Within r²SCAN, NbAu4Zn [P4/mmm] (remark: metallic, and in good metals electrons carry most of the heat) is found to have a ratio of bulk modulus to shear modulus of 4.50, a compressional wave velocity of 3.61 km/s, a shear wave velocity of 1.49 km/s, a mean sound velocity vm of 1.69 km/s, a T_Debye of 196 K and a κL,min of 0.56 W m-1 K-1.
Sr8CaP6 [R-3] was studied in r2SCAN+rVV10, where its ratio of bulk modulus to shear modulus equals 2.12, its compressional wave velocity equals 4.41 km/s, its shear wave velocity equals 2.37 km/s, its mean sound velocity vm equals 2.65 km/s, its T_Debye equals 255 K and its κL,min equals 0.53 W m-1 K-1.
Within r²SCAN, Sc10Sb3Te3 [P-62m] (remark: metallic, and in good metals electrons carry most of the heat) is found to have a ratio of bulk modulus to shear modulus of 1.89, a compressional wave velocity of 4.92 km/s, a shear wave velocity of 2.74 km/s, a mean sound velocity vm of 3.05 km/s, a T_Debye of 320 K and a κL,min of 0.72 W m-1 K-1.
Within r²SCAN, Na3Pt10Si5 [R32] (remark: metallic, and in good metals electrons carry most of the heat) is found to have a ratio of bulk modulus to shear modulus of 4.32, a compressional wave velocity of 4.03 km/s, a shear wave velocity of 1.70 km/s, a mean sound velocity vm of 1.92 km/s, a T_Debye of 222 K and a κL,min of 0.63 W m-1 K-1.
C16H12Cd3N2O16 [P-1] was studied in r2SCAN+rVV10, where its ratio of bulk modulus to shear modulus equals 2.15, its compressional wave velocity equals 4.36 km/s, its shear wave velocity equals 2.34 km/s, its mean sound velocity vm equals 2.61 km/s, its T_Debye equals 360 K and its κL,min equals 1.1 W m-1 K-1.
Within r2SCAN+rVV10, NbS3-HP [P21/m] (remark: metallic, and in good metals electrons carry most of the heat) is found to have a ratio of bulk modulus to shear modulus of 1.53, a compressional wave velocity of 4.58 km/s, a shear wave velocity of 2.70 km/s, a mean sound velocity vm of 3.00 km/s, a T_Debye of 335 K and a κL,min of 0.78 W m-1 K-1.
Within r²SCAN, Sc2Ir3ZnSi4 [P-4m2] (remark: metallic, and in good metals electrons carry most of the heat) is found to have a ratio of bulk modulus to shear modulus of 4.24, a compressional wave velocity of 5.02 km/s, a shear wave velocity of 2.13 km/s, a mean sound velocity vm of 2.41 km/s, a T_Debye of 285 K and a κL,min of 0.82 W m-1 K-1.
Within r²SCAN, ZrTi2Pd9 [P4/mmm] (remark: metallic, and in good metals electrons carry most of the heat) is found to have a ratio of bulk modulus to shear modulus of 2.17, a compressional wave velocity of 5.48 km/s, a shear wave velocity of 2.93 km/s, a mean sound velocity vm of 3.27 km/s, a T_Debye of 393 K and a κL,min of 1.0 W m-1 K-1.
C7H4N2F2 [P-1] was studied in r2SCAN+rVV10, where its ratio of bulk modulus to shear modulus equals 2.67, its compressional wave velocity equals 3.57 km/s, its shear wave velocity equals 1.78 km/s, its mean sound velocity vm equals 2.00 km/s, its T_Debye equals 273 K and its κL,min equals 0.83 W m-1 K-1.
Within r²SCAN, Bi4ZnO9 [P2/c] is found to have a ratio of bulk modulus to shear modulus of 2.29, a compressional wave velocity of 4.00 km/s, a shear wave velocity of 2.10 km/s, a mean sound velocity vm of 2.35 km/s, a T_Debye of 287 K and a κL,min of 0.77 W m-1 K-1.
half-Heusler DyNiBi was studied in r²SCAN, where its ratio of bulk modulus to shear modulus equals 1.61, its compressional wave velocity equals 3.91 km/s, its shear wave velocity equals 2.28 km/s, its mean sound velocity vm equals 2.53 km/s, its T_Debye equals 269 K and its κL,min equals 0.60 W m-1 K-1.
Mg4AgAu5 [P4/mmm] was studied in r²SCAN (remark: metallic, and in good metals electrons carry most of the heat), where its ratio of bulk modulus to shear modulus equals 3.48, its compressional wave velocity equals 3.45 km/s, its shear wave velocity equals 1.57 km/s, its mean sound velocity vm equals 1.77 km/s, its T_Debye equals 204 K and its κL,min equals 0.55 W m-1 K-1.
Within r²SCAN, AgZn2Al [R3m] (remark: metallic, and in good metals electrons carry most of the heat) is found to have a ratio of bulk modulus to shear modulus of 3.88, a compressional wave velocity of 4.23 km/s, a shear wave velocity of 1.85 km/s, a mean sound velocity vm of 2.09 km/s, a T_Debye of 250 K and a κL,min of 0.71 W m-1 K-1.
Gd2CI [P63/mmc] was studied in r²SCAN (remark: metallic, and in good metals electrons carry most of the heat), where its ratio of bulk modulus to shear modulus equals 1.49, its compressional wave velocity equals 3.98 km/s, its shear wave velocity equals 2.37 km/s, its mean sound velocity vm equals 2.62 km/s, its T_Debye equals 272 K and its κL,min equals 0.59 W m-1 K-1.
Within r²SCAN, Dy2SnS5 [Pbam] is found to have a ratio of bulk modulus to shear modulus of 1.75, a compressional wave velocity of 5.01 km/s, a shear wave velocity of 2.86 km/s, a mean sound velocity vm of 3.17 km/s, a T_Debye of 344 K and a κL,min of 0.79 W m-1 K-1.
Within r²SCAN, MgIrTaO6 [P42nm] is found to have a ratio of bulk modulus to shear modulus of 2.08, a compressional wave velocity of 6.33 km/s, a shear wave velocity of 3.43 km/s, a mean sound velocity vm of 3.82 km/s, a T_Debye of 511 K and a κL,min of 1.5 W m-1 K-1.
cobalt metavanadate [C2/c] was studied in r2SCAN+U, where its ratio of bulk modulus to shear modulus equals 2.11, its compressional wave velocity equals 5.53 km/s, its shear wave velocity equals 2.98 km/s, its mean sound velocity vm equals 3.33 km/s, its T_Debye equals 418 K and its κL,min equals 1.1 W m-1 K-1.
Within r2SCAN+rVV10, InAlS2 [C2/m] is found to have a ratio of bulk modulus to shear modulus of 1.62, a compressional wave velocity of 4.13 km/s, a shear wave velocity of 2.40 km/s, a mean sound velocity vm of 2.66 km/s, a T_Debye of 272 K and a κL,min of 0.58 W m-1 K-1.
Nb2MnSi3 [P63/mmc] was studied in r²SCAN (remark: metallic, and in good metals electrons carry most of the heat), where its ratio of bulk modulus to shear modulus equals 1.62, its compressional wave velocity equals 7.57 km/s, its shear wave velocity equals 4.41 km/s, its mean sound velocity vm equals 4.89 km/s, its T_Debye equals 613 K and its κL,min equals 1.6 W m-1 K-1.
Sc3Zn11 [Immm] was studied in r²SCAN (remark: metallic, and in good metals electrons carry most of the heat), where its ratio of bulk modulus to shear modulus equals 2.47, its compressional wave velocity equals 4.74 km/s, its shear wave velocity equals 2.43 km/s, its mean sound velocity vm equals 2.72 km/s, its T_Debye equals 321 K and its κL,min equals 0.84 W m-1 K-1.
Within r²SCAN, DyCoC [P42/mmc] (remark: metallic, and in good metals electrons carry most of the heat) is found to have a ratio of bulk modulus to shear modulus of 2.05, a compressional wave velocity of 5.18 km/s, a shear wave velocity of 2.82 km/s, a mean sound velocity vm of 3.14 km/s, a T_Debye of 378 K and a κL,min of 0.98 W m-1 K-1.
Within r²SCAN, half-Heusler HfIrSb [F-43m] is found to have a ratio of bulk modulus to shear modulus of 2.16, a compressional wave velocity of 4.58 km/s, a shear wave velocity of 2.45 km/s, a mean sound velocity vm of 2.74 km/s, a T_Debye of 296 K and a κL,min of 0.70 W m-1 K-1.
BaMgPd [P4/nmm] was studied in r²SCAN (remark: metallic, and in good metals electrons carry most of the heat), where its ratio of bulk modulus to shear modulus equals 1.76, its compressional wave velocity equals 2.86 km/s, its shear wave velocity equals 1.63 km/s, its mean sound velocity vm equals 1.81 km/s, its T_Debye equals 176 K and its κL,min equals 0.36 W m-1 K-1.
Ba12Pd6Au [Im-3] was studied in r²SCAN (remark: metallic, and in good metals electrons carry most of the heat), where its ratio of bulk modulus to shear modulus equals 1.92, its compressional wave velocity equals 2.20 km/s, its shear wave velocity equals 1.22 km/s, its mean sound velocity vm equals 1.36 km/s, its T_Debye equals 119 K and its κL,min equals 0.22 W m-1 K-1.